Relaxed structures from a DFT study of these cases:
- C on O's site with added H near the interface of amorphous SiO2 on amorphous InGaZnO4
- C on O's site near the interface of amorphous SiO2 on amorphous InGaZnO4

They can include metastable forms and reference structures, such as a clean host or a free molecule. Learned potentials proposed many of the starting structures, and made any amorphous part.

A periodic cell (CGa20HIn20O149Si35Zn20, charge -1), relaxed in r2SCAN:
246
Lattice="11 0 0 0 11 0 0 0 26.3236" pbc="T T T"
Si 8.962 10.223 0.062
O 9.463 0.706 0.267
O 6.541 2.089 0.422
O 1.709 7.469 0.395
Ga 6.099 0.331 0.637
Zn 8.682 2.328 0.618
O 4.449 3.9 0.556
Zn 0.564 5.829 0.692
O 2.216 2.42 0.759
O 2.007 10.375 0.775
In 5.204 6.001 0.871
O 6.091 7.914 1.286
O 9.267 9.318 1.343
In 8.338 7.534 1.783
Ga 1.362 8.804 1.826
Zn 3.035 3.876 2.005
O 10.355 6.651 2.064
O 9.131 3.383 2.204
O 1.205 4.662 2.19
In 2.045 1 2.264
O 6.218 10.85 2.4
Zn 5.035 9.168 2.571
O 4.419 5.455 2.736
C 0.24 7.439 2.84
O 3.032 8.457 2.792
Ga 10.821 3.622 2.868
H 1.187 6.863 2.993
O 6.146 2.857 3.184
O 1.003 10.294 3.204
O 3.73 10.922 3.247
O 0.537 2.011 3.331
O 3.268 2.538 3.478
Zn 8.015 2.509 3.497
O 8.175 8.449 3.715
Zn 7.666 10.291 3.659
Ga 5.677 4.525 3.772
Zn 3.843 7.001 3.848
In 5.216 1.173 3.978
O 7.131 5.623 4.02
Ga 2.552 9.822 4.121
O 8.736 0.834 4.173
O 5.282 8.231 4.361
Zn 0.833 5.779 4.471
O 10.476 4.413 4.601
In 10.131 8.135 4.605
In 10.816 0.564 4.655
O 2.631 6.111 5.049
Zn 6.993 7.404 4.96
Ga 2.731 2.209 5.214
O 6.415 10.882 5.219
O 1.91 0.574 5.446
O 4.908 4.501 5.461
In 8.502 4.907 5.453
O 7.459 3.075 5.602
O 2.774 9.007 5.709
O 10.517 9.795 5.718
O 4.429 1.84 5.941
O 8.856 6.922 5.884
Zn 5.28 9.376 5.976
O 0.427 6.963 6.138
In 8.042 1.103 6.304
O 2.003 3.55 6.327
O 10.221 1.743 6.358
Zn 10.969 3.527 6.444
Ga 3.36 4.927 6.374
Ga 2.138 7.507 6.563
Ga 5.811 3.418 6.709
O 6.374 7.907 6.97
O 9.581 4.725 7.345
In 2.153 10.467 7.257
O 3.356 6.401 7.5
Ga 10.129 6.618 7.462
O 6.294 1.763 7.624
O 6.698 4.864 7.644
Zn 10.122 9.788 7.596
O 4.406 10.124 7.572
O 8.231 10.49 7.632
Ga 4.644 0.947 7.721
O 4.134 3.857 7.939
Ga 7.646 8.759 7.984
Zn 5.509 6.575 8.191
O 1.756 8.579 8.173
O 2.874 1.233 8.268
O 9.364 8.087 8.334
Zn 10.46 1.571 8.386
O 0.443 10.915 8.446
O 8.633 2.193 8.514
Ga 2.508 3.013 8.483
Ga 8.06 3.993 8.621
O 0.504 6.106 8.75
O 0.657 3.202 8.768
Ga 7.008 1.392 9.397
In 2.359 6.955 9.443
O 4.44 7.619 9.547
Ga 10.842 4.656 9.638
O 5.167 0.675 9.71
O 6.939 8.986 9.682
In 4.874 9.588 9.782
O 6.74 3.228 9.931
Zn 4.983 4.117 9.883
O 9.01 4.912 9.943
Zn 1.006 9.652 9.976
O 3.244 3.041 10.281
O 6.253 5.924 10.495
O 3.48 5.572 10.623
O 2.921 10.107 10.753
O 10.379 10.33 10.829
O 7.759 0.641 10.918
In 3.221 1.116 10.963
In 8.458 9.565 10.954
O 1.406 8.018 11.092
Ga 7.944 5.802 11.226
O 0.569 4.962 11.323
Ga 4.81 6.71 11.342
O 9.803 2.522 11.416
Zn 2.398 4.245 11.542
O 8.967 7.272 11.679
Ga 10.611 0.901 11.795
In 7.766 2.643 11.816
O 1.317 1.592 11.937
O 4.793 8.476 12.068
In 0.165 6.894 12.339
O 5.728 2.505 12.355
Zn 10.589 3.84 12.609
O 7.666 4.619 12.626
In 2.712 8.935 12.726
O 7.603 9.428 12.863
O 3.621 1.1 13.063
O 4.577 5.701 13.116
O 9.945 0.054 13.366
O 2.195 6.859 13.382
Si 5.126 1.525 13.538
O 2.455 4.157 13.48
Ga 5.766 9.185 13.547
O 5.945 0.116 13.62
Zn 7.926 0.195 13.64
Zn 8.52 7.847 13.585
O 10.26 5.497 13.651
O 10.419 8.386 13.667
O 1.375 10.163 13.77
In 5.978 4.205 13.899
Si 3.112 5.617 13.91
In 1.906 2.007 13.977
O 8.219 2.075 13.997
O 10.861 2.673 14.135
Si 10.831 9.884 14.121
O 6.611 7.744 14.442
O 4.058 9.216 14.505
O 5.119 2.514 14.789
Si 9.464 2.528 14.957
Si 9.746 5.435 15.181
O 8.632 6.629 15.389
O 9.073 4.008 15.511
O 3.367 5.674 15.508
O 6.343 5.273 15.559
Si 6.978 6.709 15.646
O 10.304 10.012 15.668
O 2.064 1.986 15.965
Si 4.028 9.7 16.069
O 9.706 1.532 16.203
O 10.995 5.676 16.156
O 5.329 10.645 16.217
O 2.706 10.495 16.529
O 7.849 10.773 16.476
Si 9.458 10.993 16.633
Si 3.53 5.14 17.032
Si 2.427 0.989 17.149
O 4.314 3.75 17.053
O 6.652 7.365 17.084
O 4.243 8.475 17.087
Si 6.451 0.213 17.211
O 6.271 1.813 17.366
O 2.034 4.989 17.663
Si 0.502 5.506 17.669
Si 4.917 2.544 17.916
Si 5.248 7.5 17.892
O 3.752 1.421 18.002
O 4.412 6.126 17.977
O 1.227 0.928 18.236
O 9.899 10.726 18.153
O 0.43 6.992 18.32
O 10.521 4.514 18.502
O 6.331 10.548 18.677
Si 10.862 0.686 19.043
O 9.99 2.035 19.27
O 5.695 8.094 19.339
O 5.335 3.123 19.378
O 2.468 8.117 19.61
Si 10.268 3.536 19.775
Si 1.036 7.367 19.759
Si 5.778 9.637 19.886
O 3.078 4.018 20.329
O 4.243 9.944 20.332
O 0.184 10.998 20.457
O 0.617 3.436 20.647
Si 4.659 3.889 20.614
O 1.25 5.984 20.561
O 0.055 8.36 20.576
O 9.083 4.077 20.75
O 5.2 5.405 20.814
Si 3.217 8.824 20.874
Si 1.725 4.52 21.029
O 6.678 9.91 21.185
Si 0.493 9.713 21.376
O 3.904 7.631 21.737
O 2.073 9.584 21.73
O 4.907 3.066 21.975
Si 4.926 6.416 22.052
Si 8.745 4.068 22.344
O 6.351 7.042 22.405
O 7.479 3.105 22.608
O 1.886 4.584 22.618
Si 6.636 10.449 22.737
O 10.707 9.855 22.758
O 5.994 0.928 22.859
O 8.4 5.534 22.93
O 8.767 8.105 22.889
Si 6.022 2.521 23.006
O 8.204 10.644 23.144
O 10.073 3.628 23.162
O 4.304 5.508 23.273
Si 7.705 6.951 23.257
Si 9.311 9.52 23.476
O 5.826 9.439 23.662
Si 2.833 5.046 23.819
O 2.223 6.426 24.438
O 5.597 2.98 24.508
Si 10.389 3.73 24.756
O 2.804 3.751 24.814
O 7.354 7.047 24.843
O 2.726 9.159 24.917
O 2.646 0.945 25.016
O 0.499 2.589 25.073
O 9.573 9.462 25.064
O 10.797 5.199 25.357
Si 2.704 7.604 25.439
Si 2.064 2.429 25.471
O 8.939 3.551 25.488
In 5.974 8.617 25.502
O 4.269 7.265 25.792
Si 2.979 10.531 25.782
Si 5.759 3.376 26.073
In 8.56 5.608 26.138
O 7.299 10.227 26.105
O 6.629 4.747 26.275
O 4.563 10.501 26.266

A periodic cell (CGa20HIn20O149Si35Zn20, charge +3), relaxed in r2SCAN:
246
Lattice="11 0 0 0 11 0 0 0 26.3236" pbc="T T T"
Si 9.185 10.134 0.026
O 7.54 9.949 0.091
O 1.645 7.83 0.227
O 6.736 1.981 0.318
Zn 0.444 6.174 0.313
O 9.614 0.587 0.435
Zn 8.814 2.259 0.581
O 4.517 3.615 0.599
O 2.047 10.558 0.604
Ga 6.288 0.253 0.665
In 4.994 5.792 0.694
O 2.013 2.634 0.786
O 10.022 9.131 1.156
O 6.026 7.635 1.354
Ga 0.985 9.129 1.405
H 9.505 8.963 2.031
In 1.892 1.021 2.116
Zn 3 3.768 2.14
O 9.089 3.229 2.243
C 0.067 6.614 2.227
In 7.919 6.694 2.192
O 6.345 10.746 2.42
Zn 5.293 9.015 2.601
O 4.385 5.277 2.67
O 0.747 7.595 2.746
O 1.261 4.472 2.8
Ga 10.723 3.436 3.029
O 10.142 6.174 2.987
O 1.065 10.136 2.992
O 6.1 2.598 3.079
O 8.609 8.471 3.226
O 3.858 10.28 3.167
O 0.416 1.763 3.333
O 3.26 2.101 3.386
Zn 7.987 2.24 3.481
Ga 5.697 4.266 3.635
O 7.121 5.476 3.848
Zn 7.649 10.044 3.82
In 5.158 0.889 3.893
Zn 4.152 6.649 4.069
O 8.724 0.592 4.242
Ga 2.432 9.885 4.223
O 5.454 7.969 4.331
In 10.146 7.798 4.6
In 10.754 0.388 4.73
Zn 1.046 5.095 4.668
O 10.326 4.021 4.786
O 2.725 6.001 5.069
Ga 2.745 2.059 5.206
O 6.333 10.616 5.193
O 4.94 4.38 5.344
Zn 6.898 7.111 5.295
O 1.958 0.354 5.367
O 7.424 2.785 5.431
In 8.425 4.649 5.547
O 2.941 8.756 5.523
O 10.856 9.469 5.554
O 8.718 6.741 5.728
O 4.469 1.716 5.84
O 1.971 3.523 6.046
O 0.392 6.626 5.955
Zn 5.164 9.231 6.006
In 8.055 0.948 6.384
Ga 3.457 4.79 6.44
Ga 2.138 7.316 6.41
O 10.246 1.446 6.479
Ga 5.826 3.176 6.556
Zn 10.929 3.251 6.621
O 6.313 7.821 7.089
O 6.863 4.572 7.322
O 8.449 10.175 7.34
In 2.164 10.262 7.3
O 9.595 4.575 7.365
O 3.432 6.328 7.502
Ga 10.216 6.375 7.468
Zn 10.309 9.443 7.477
O 6.261 1.564 7.597
O 4.308 10.027 7.592
Ga 4.564 0.849 7.733
O 4.071 3.69 7.888
O 1.578 8.334 7.882
O 2.764 1.203 7.996
Ga 7.695 8.653 8.039
O 9.381 7.834 8.218
Zn 5.277 6.789 8.389
O 8.566 2.055 8.523
O 0.459 10.673 8.469
Zn 10.352 1.264 8.568
Ga 2.445 2.888 8.574
Ga 8.042 3.894 8.602
O 0.579 3.042 8.745
O 0.573 5.857 8.679
Ga 6.841 1.441 9.445
In 2.222 6.96 9.422
O 4.997 0.721 9.709
Ga 10.78 4.515 9.686
O 4.184 7.788 9.664
O 6.956 9.138 9.663
O 6.639 3.285 9.862
Zn 4.875 4.127 9.867
O 8.948 4.93 9.874
In 4.868 9.656 10.025
Zn 0.898 9.805 10.22
O 3.167 3.008 10.294
O 6.169 6.109 10.292
O 3.469 5.549 10.547
O 10.251 10.666 10.776
O 2.833 10.187 10.9
O 7.57 0.727 10.955
O 1.268 8.062 10.999
Ga 7.861 5.898 11.103
In 8.388 9.747 11.08
In 3.179 1.177 11.204
O 0.514 5.005 11.317
Ga 4.728 6.754 11.349
O 9.71 2.663 11.414
Zn 2.34 4.292 11.544
O 8.871 7.362 11.624
Ga 10.558 1.098 11.944
In 7.661 2.687 11.872
O 1.275 1.764 12.031
O 4.82 8.575 12.072
O 5.593 2.542 12.323
In 0.083 6.973 12.319
O 7.508 4.724 12.498
Zn 10.473 3.974 12.644
In 2.705 9.003 12.832
O 7.597 9.547 12.978
O 4.539 5.808 13.072
O 3.554 1.179 13.255
O 2.164 6.949 13.33
O 9.876 0.139 13.409
O 2.431 4.264 13.475
Si 5.095 1.617 13.602
O 10.157 5.62 13.648
Zn 8.461 7.876 13.574
O 10.351 8.476 13.615
Ga 5.757 9.264 13.61
O 5.905 0.206 13.671
O 1.311 10.229 13.734
In 5.952 4.335 13.925
Si 3.086 5.719 13.904
Zn 7.868 0.26 13.967
O 8.171 2.192 14.02
In 1.856 2.198 14.094
O 10.792 2.774 14.122
Si 10.78 9.953 14.128
O 6.566 7.757 14.398
O 4.05 9.269 14.543
O 5.18 2.639 14.817
Si 9.418 2.645 14.992
Si 9.718 5.559 15.215
O 8.611 6.752 15.432
O 9.051 4.126 15.54
O 3.386 5.758 15.485
O 6.347 5.353 15.594
Si 6.952 6.803 15.667
O 10.298 10.073 15.684
O 2.016 2.159 16.064
O 0.011 5.79 16.125
Si 4.002 9.785 16.112
O 9.703 1.617 16.196
O 5.34 10.676 16.264
O 7.845 10.879 16.388
O 2.696 10.643 16.476
Si 9.462 0.077 16.637
O 4.332 3.817 17.038
Si 3.54 5.203 17.02
O 6.587 7.518 17.058
O 4.155 8.568 17.145
Si 6.468 0.269 17.237
Si 2.416 1.098 17.186
O 6.27 1.863 17.4
O 2.039 5.038 17.624
Si 0.527 5.607 17.641
Si 4.921 2.623 17.932
Si 5.199 7.59 17.903
O 3.751 1.504 18.028
O 4.405 6.193 17.97
O 9.855 10.828 18.166
O 1.223 0.96 18.263
O 0.517 7.089 18.295
O 10.517 4.648 18.475
O 6.456 10.579 18.7
Si 10.837 0.787 19.046
O 9.997 2.157 19.222
O 5.329 3.23 19.385
O 5.684 8.144 19.354
O 2.546 8.208 19.609
Si 10.258 3.656 19.73
Si 1.103 7.476 19.736
Si 5.846 9.679 19.897
O 4.326 10.064 20.332
O 3.069 4.131 20.362
O 0.133 0.137 20.485
O 0.112 8.493 20.511
O 0.582 3.584 20.647
Si 4.649 3.982 20.623
O 1.284 6.123 20.602
O 9.034 4.157 20.69
O 5.212 5.491 20.86
Si 3.275 8.956 20.855
Si 1.71 4.638 21.039
O 6.73 9.835 21.239
Si 0.54 9.833 21.324
O 2.122 9.739 21.679
O 3.957 7.784 21.77
O 4.878 3.126 21.978
Si 4.939 6.535 22.059
Si 8.71 4.079 22.269
O 6.365 7.119 22.501
O 7.456 3.12 22.581
O 1.864 4.67 22.653
O 10.775 9.898 22.734
O 6.01 0.913 22.754
Si 6.69 10.45 22.752
Si 6.005 2.502 22.936
O 8.399 5.525 22.945
O 8.827 8.114 22.883
O 10.037 3.607 23.079
Si 7.766 6.964 23.243
O 8.255 10.664 23.197
O 4.289 5.665 23.307
Si 9.385 9.539 23.411
Si 2.805 5.24 23.801
O 5.939 9.521 23.822
O 2.176 6.652 24.385
O 5.578 2.858 24.475
Si 10.424 3.76 24.63
O 2.895 9.389 24.803
O 0.61 2.702 24.929
O 7.49 7.036 24.875
O 2.808 4.074 24.96
O 9.724 9.444 25.009
O 2.887 1.226 25.085
O 10.729 5.306 25.167
Si 2.738 7.848 25.31
Si 2.134 2.655 25.482
O 9.054 3.518 25.5
In 6.088 8.518 25.552
Si 3.169 10.736 25.701
O 4.225 7.356 25.815
Si 5.817 3.217 26.02
In 8.512 5.526 26.051
O 6.573 4.678 26.163
O 4.697 10.568 26.301

A periodic cell (CGa20HIn20O149Si35Zn20, charge +3), relaxed in r2SCAN:
246
Lattice="11 0 0 0 11 0 0 0 26.3236" pbc="T T T"
O 4.745 10.636 0
Si 9.296 10.05 0.121
Zn 0.423 6.443 0.2
O 1.751 7.91 0.234
O 7.613 9.934 0.161
O 6.838 1.964 0.301
Zn 8.907 2.183 0.544
O 4.611 3.558 0.516
O 9.721 0.518 0.582
In 5.056 5.803 0.645
O 2.068 10.645 0.596
Ga 6.362 0.244 0.69
O 2.06 2.752 0.809
O 10.124 8.993 1.078
O 6.05 7.634 1.351
Ga 0.936 9.221 1.355
In 1.719 1.098 2.068
Zn 3.425 3.502 2.081
O 8.993 3.201 2.234
H 1.155 4.991 2.206
C 0.133 6.744 2.225
In 7.953 6.766 2.184
O 6.348 10.752 2.449
O 4.421 5.229 2.617
Zn 5.289 8.986 2.616
O 0.872 7.637 2.762
O 1.209 4.318 2.895
O 10.195 6.285 2.972
O 1.039 10.205 2.975
O 5.993 2.601 3.06
Ga 10.53 3.387 3.144
O 3.872 10.231 3.184
O 0.361 1.801 3.42
O 3.199 2.023 3.371
Zn 7.873 2.189 3.458
Ga 5.753 4.29 3.675
O 8.243 8.245 3.674
Zn 7.628 10.049 3.832
In 5.114 0.85 3.911
O 7.168 5.472 3.864
Zn 4.121 6.595 4.049
O 8.693 0.589 4.232
Ga 2.407 9.89 4.186
O 5.37 7.939 4.336
In 10.714 0.345 4.747
In 10.098 7.767 4.653
O 10.243 4.057 4.839
Zn 0.962 5.067 4.813
O 2.673 5.976 5.035
Ga 2.691 2.041 5.205
Zn 7.022 7.263 5.165
O 6.299 10.623 5.228
O 4.912 4.381 5.341
O 1.916 0.343 5.361
O 7.35 2.763 5.412
O 2.867 8.773 5.521
In 8.321 4.636 5.64
O 10.815 9.44 5.571
O 4.42 1.715 5.832
O 8.757 6.675 5.896
O 1.916 3.522 6.016
O 0.374 6.619 5.989
Zn 5.131 9.193 5.993
In 7.996 0.924 6.384
Ga 3.422 4.786 6.423
Ga 2.11 7.318 6.402
O 10.191 1.42 6.483
Ga 5.754 3.148 6.571
Zn 10.872 3.206 6.689
O 6.325 7.82 7.047
In 2.136 10.244 7.28
O 8.434 10.163 7.346
O 6.821 4.518 7.352
O 9.559 4.522 7.428
O 3.406 6.327 7.471
Ga 10.128 6.367 7.475
Zn 10.29 9.416 7.511
O 6.215 1.546 7.605
O 4.278 9.996 7.585
Ga 4.532 0.812 7.736
O 4.028 3.685 7.87
O 1.555 8.325 7.889
O 2.737 1.19 7.978
Ga 7.672 8.644 8.045
Zn 5.252 6.809 8.33
O 9.358 7.841 8.295
O 8.522 2.014 8.539
O 0.445 10.664 8.468
Zn 10.291 1.21 8.596
Ga 2.425 2.865 8.588
Ga 8.008 3.854 8.641
O 0.561 3.022 8.749
O 0.527 5.853 8.665
In 2.188 6.942 9.412
Ga 6.798 1.41 9.459
O 4.167 7.76 9.643
O 4.96 0.693 9.712
Ga 10.749 4.509 9.669
O 6.923 9.131 9.666
O 6.602 3.253 9.88
Zn 4.858 4.131 9.871
O 8.915 4.902 9.903
In 4.838 9.629 10.029
Zn 0.879 9.79 10.217
O 3.16 2.989 10.296
O 6.146 6.08 10.291
O 3.435 5.534 10.536
O 10.226 10.66 10.762
O 2.812 10.168 10.906
O 7.534 0.701 10.967
O 1.246 8.047 10.993
Ga 7.832 5.88 11.118
In 8.366 9.727 11.081
In 3.167 1.159 11.212
O 0.49 4.987 11.304
Ga 4.706 6.734 11.333
O 9.682 2.634 11.415
Zn 2.312 4.272 11.537
O 8.847 7.347 11.628
Ga 10.542 1.08 11.948
In 7.637 2.66 11.885
O 1.259 1.749 12.026
O 4.8 8.552 12.062
O 5.567 2.524 12.328
In 0.064 6.956 12.309
O 7.488 4.699 12.509
Zn 10.444 3.959 12.627
In 2.689 8.987 12.833
O 7.587 9.532 12.986
O 4.522 5.787 13.055
O 3.534 1.159 13.263
O 2.149 6.935 13.32
O 9.862 0.118 13.41
O 2.414 4.25 13.468
Si 5.077 1.595 13.606
O 10.146 5.603 13.639
Zn 8.452 7.86 13.574
O 10.342 8.458 13.617
Ga 5.747 9.243 13.597
O 5.892 0.187 13.663
O 1.3 10.215 13.734
In 5.927 4.316 13.928
Si 3.072 5.705 13.891
Zn 7.853 0.241 13.987
O 8.159 2.175 14.031
In 1.839 2.189 14.091
O 10.778 2.762 14.107
Si 10.771 9.936 14.13
O 6.546 7.724 14.377
O 4.044 9.26 14.535
O 5.169 2.614 14.823
Si 9.412 2.636 14.99
Si 9.713 5.55 15.208
O 8.6 6.739 15.421
O 9.053 4.117 15.544
O 3.385 5.753 15.469
O 6.341 5.332 15.595
Si 6.941 6.785 15.653
O 10.298 10.06 15.689
O 2.014 2.166 16.06
O 0.009 5.797 16.112
Si 4.002 9.784 16.101
O 9.716 1.612 16.193
O 5.342 10.673 16.256
O 7.848 10.886 16.365
O 2.701 10.65 16.461
Si 9.466 0.075 16.634
O 4.33 3.815 17.021
Si 3.542 5.201 17.004
O 6.582 7.515 17.036
O 4.15 8.566 17.133
Si 6.473 0.272 17.222
Si 2.42 1.102 17.177
O 6.27 1.865 17.397
O 2.043 5.043 17.61
Si 0.536 5.62 17.625
Si 4.922 2.63 17.924
Si 5.197 7.588 17.885
O 3.752 1.511 18.025
O 4.408 6.19 17.955
O 9.846 10.839 18.169
O 1.225 0.95 18.25
O 0.532 7.102 18.276
O 10.535 4.662 18.467
O 6.485 10.574 18.679
Si 10.841 0.797 19.039
O 10.021 2.178 19.215
O 5.688 8.143 19.331
O 5.33 3.258 19.368
O 2.562 8.211 19.589
Si 10.296 3.673 19.725
Si 1.111 7.495 19.718
Si 5.859 9.677 19.868
O 4.338 10.084 20.281
O 3.102 4.202 20.387
O 0.139 0.164 20.483
O 0.127 8.525 20.48
O 0.623 3.602 20.642
Si 4.684 4.03 20.612
O 1.274 6.151 20.603
O 9.084 4.187 20.688
O 5.272 5.533 20.842
Si 3.294 8.979 20.821
Si 1.726 4.678 21.051
O 6.732 9.806 21.215
Si 0.561 9.855 21.308
O 2.146 9.763 21.647
O 3.993 7.822 21.743
O 4.929 3.179 21.966
Si 4.979 6.578 22.038
Si 8.752 4.111 22.262
O 6.389 7.162 22.521
O 6.031 0.928 22.648
O 7.518 3.123 22.552
O 1.869 4.725 22.67
O 10.818 9.907 22.726
Si 6.731 10.476 22.704
Si 6.061 2.508 22.882
O 8.416 5.554 22.919
O 8.847 8.156 22.881
O 10.072 3.656 23.098
O 8.301 10.726 23.085
Si 7.801 6.996 23.242
O 4.311 5.707 23.274
Si 9.406 9.595 23.388
Si 2.832 5.319 23.792
O 6.02 9.588 23.837
O 5.673 2.824 24.438
O 2.216 6.74 24.37
Si 10.469 3.832 24.643
O 2.97 9.47 24.812
O 0.68 2.803 24.946
O 7.541 7.048 24.88
O 2.867 4.177 24.978
O 9.707 9.543 24.974
O 2.948 1.317 25.117
O 10.706 5.403 25.158
Si 2.819 7.923 25.299
Si 2.204 2.752 25.496
In 6.176 8.557 25.548
O 9.139 3.536 25.554
Si 3.222 10.815 25.725
O 4.305 7.388 25.767
Si 5.933 3.188 25.97
O 6.63 4.676 26.121
In 8.553 5.549 26.081

A periodic cell (CGa20HIn20O149Si35Zn20, charge +3), relaxed in r2SCAN:
246
Lattice="11 0 0 0 11 0 0 0 26.3236" pbc="T T T"
O 4.682 10.512 0.019
Si 9.255 10.045 0.123
O 7.576 9.916 0.162
O 6.727 1.94 0.317
O 2.042 7.896 0.423
O 4.558 3.667 0.55
O 9.649 0.508 0.594
Zn 8.809 2.155 0.566
O 2.003 10.563 0.575
Ga 6.291 0.208 0.658
O 2.095 2.559 0.746
In 5.143 5.798 0.718
Zn 0.432 5.448 0.84
H 2.248 7.295 1.149
O 10.071 8.992 1.102
O 6.064 7.662 1.36
Ga 0.842 9.258 1.401
Zn 3.081 3.742 2.05
In 1.96 1.004 2.143
O 9.075 3.213 2.198
In 8.002 6.824 2.189
C 0.18 6.782 2.293
O 6.297 10.778 2.434
O 1.154 4.471 2.51
O 4.357 5.307 2.642
Zn 5.252 9.065 2.603
O 1.027 7.65 2.714
Ga 10.681 3.382 3.022
O 0.997 10.218 3.014
O 6.065 2.669 3.062
O 10.214 6.514 3.1
O 3.764 10.387 3.122
O 0.518 1.825 3.405
O 3.265 2.189 3.38
Zn 7.936 2.287 3.467
Ga 5.691 4.338 3.655
O 8.189 8.318 3.696
O 7.13 5.524 3.846
Zn 7.603 10.133 3.827
In 5.125 0.958 3.894
Zn 4.07 6.679 4.059
O 8.71 0.647 4.223
Ga 2.381 9.904 4.217
O 5.318 8.027 4.297
Zn 0.933 5.189 4.602
In 10.736 0.423 4.719
O 10.301 4.111 4.713
In 10.015 7.907 4.753
O 2.621 5.997 4.998
Zn 6.965 7.284 5.122
Ga 2.698 2.095 5.188
O 6.265 10.698 5.199
O 4.902 4.441 5.343
O 1.949 0.384 5.37
O 7.381 2.818 5.419
O 2.878 8.772 5.505
In 8.356 4.683 5.576
O 10.863 9.536 5.607
O 4.425 1.781 5.842
O 8.705 6.72 5.904
O 1.913 3.558 6.002
O 0.339 6.677 5.972
Zn 5.128 9.26 5.976
In 8.031 0.996 6.392
Ga 3.381 4.813 6.397
Ga 2.063 7.353 6.396
O 10.23 1.508 6.452
Ga 5.762 3.213 6.567
Zn 10.928 3.303 6.59
O 6.297 7.86 7.003
O 8.423 10.169 7.25
O 6.831 4.572 7.345
In 2.13 10.301 7.294
O 9.58 4.552 7.363
O 3.368 6.363 7.434
Ga 10.125 6.398 7.47
O 6.226 1.593 7.597
Zn 10.285 9.491 7.55
O 4.271 10.044 7.566
Ga 4.541 0.86 7.717
O 4.028 3.748 7.869
O 1.549 8.381 7.892
O 2.75 1.233 8.004
Ga 7.663 8.667 7.995
Zn 5.218 6.839 8.264
O 9.355 7.886 8.274
Zn 10.363 1.337 8.543
O 8.543 2.039 8.502
O 0.444 10.734 8.489
Ga 2.449 2.915 8.599
Ga 8.021 3.878 8.606
O 0.585 3.076 8.748
O 0.522 5.903 8.665
Ga 6.809 1.43 9.445
In 2.192 6.983 9.406
O 4.186 7.779 9.611
O 6.928 9.151 9.622
O 4.976 0.715 9.699
Ga 10.766 4.546 9.666
O 6.631 3.27 9.869
Zn 4.892 4.176 9.864
O 8.929 4.925 9.866
In 4.846 9.651 10.006
Zn 0.897 9.818 10.226
O 3.192 3.025 10.306
O 6.141 6.067 10.299
O 3.422 5.576 10.531
O 10.238 10.616 10.806
O 7.558 0.703 10.939
O 2.829 10.188 10.892
O 1.265 8.067 11.005
Ga 7.838 5.877 11.105
In 8.369 9.711 11.055
In 3.185 1.181 11.197
O 0.496 5.004 11.307
Ga 4.709 6.75 11.326
O 9.697 2.633 11.405
Zn 2.327 4.302 11.538
O 8.846 7.347 11.616
Ga 10.547 1.071 11.941
In 7.652 2.658 11.872
O 1.267 1.743 12.015
O 4.802 8.561 12.05
O 5.584 2.518 12.317
In 0.076 6.965 12.315
O 7.508 4.697 12.5
Zn 10.452 3.959 12.624
In 2.693 8.996 12.825
O 7.584 9.533 12.96
O 4.527 5.792 13.052
O 3.545 1.164 13.252
O 2.155 6.942 13.326
O 9.87 0.131 13.424
O 2.419 4.256 13.467
Si 5.088 1.599 13.6
O 10.15 5.605 13.636
Zn 8.452 7.864 13.563
O 10.339 8.463 13.612
Ga 5.75 9.248 13.592
O 5.899 0.189 13.669
O 1.302 10.215 13.736
In 5.94 4.321 13.915
Si 3.079 5.711 13.893
Zn 7.864 0.241 13.956
O 8.164 2.175 14.02
In 1.845 2.188 14.08
O 10.784 2.764 14.106
Si 10.772 9.938 14.131
O 6.559 7.739 14.382
O 4.05 9.26 14.533
O 5.177 2.623 14.812
Si 9.416 2.629 14.985
Si 9.714 5.544 15.204
O 8.605 6.736 15.422
O 9.051 4.111 15.535
O 3.386 5.757 15.473
O 6.34 5.34 15.584
Si 6.947 6.789 15.654
O 10.293 10.051 15.689
O 2.021 2.158 16.049
O 0.011 5.779 16.111
Si 4.006 9.779 16.102
O 9.712 1.602 16.188
O 5.343 10.67 16.264
O 7.846 10.875 16.394
O 2.704 10.643 16.463
Si 9.464 0.065 16.638
O 4.333 3.814 17.017
Si 3.543 5.2 17.006
O 6.585 7.511 17.041
O 4.152 8.561 17.135
Si 6.469 0.269 17.237
Si 2.423 1.099 17.172
O 6.27 1.863 17.402
O 2.045 5.034 17.614
Si 0.534 5.604 17.625
Si 4.922 2.63 17.924
Si 5.2 7.584 17.89
O 3.752 1.511 18.024
O 4.41 6.185 17.96
O 1.229 0.951 18.246
O 9.861 10.819 18.167
O 0.528 7.091 18.27
O 10.531 4.644 18.467
O 6.457 10.582 18.701
Si 10.85 0.78 19.038
O 10.012 2.152 19.209
O 5.688 8.139 19.338
O 5.324 3.263 19.368
O 2.563 8.161 19.621
Si 10.3 3.644 19.718
Si 1.096 7.473 19.72
Si 5.84 9.672 19.886
O 4.316 10.051 20.309
O 3.113 4.227 20.417
O 0.16 0.147 20.482
O 0.116 8.512 20.475
O 0.645 3.555 20.608
Si 4.695 4.026 20.625
O 1.224 6.121 20.595
O 9.105 4.147 20.709
O 5.302 5.52 20.875
Si 3.287 8.934 20.853
Si 1.708 4.659 21.045
O 6.705 9.811 21.241
Si 0.554 9.833 21.312
O 2.133 9.714 21.675
O 3.996 7.787 21.788
O 4.94 3.155 21.965
Si 4.962 6.526 22.091
Si 8.78 4.083 22.285
O 7.521 3.128 22.592
O 6.027 0.934 22.722
O 1.792 4.709 22.664
O 6.355 7.089 22.654
O 10.798 9.889 22.724
Si 6.719 10.477 22.731
Si 6.058 2.52 22.922
O 8.478 5.548 22.915
O 8.807 8.159 22.884
O 10.102 3.628 23.121
O 8.293 10.727 23.095
O 4.245 5.622 23.274
Si 7.822 6.957 23.274
Si 9.389 9.588 23.395
Si 2.783 5.186 23.81
O 6.016 9.581 23.865
O 5.637 2.882 24.462
O 2.205 6.58 24.508
Si 10.451 3.625 24.688
O 2.907 9.321 24.806
O 0.61 2.522 24.932
O 2.799 3.957 24.894
O 7.63 6.995 24.922
O 2.931 1.141 25.031
O 9.684 9.538 24.983
Si 2.921 7.78 25.287
Si 2.154 2.545 25.437
O 10.85 5.076 25.431
O 9.035 3.413 25.48
In 6.237 8.497 25.538
O 4.413 7.282 25.694
Si 3.173 10.677 25.708
Si 5.87 3.212 26.011
In 8.617 5.475 26.114
O 6.68 4.639 26.207
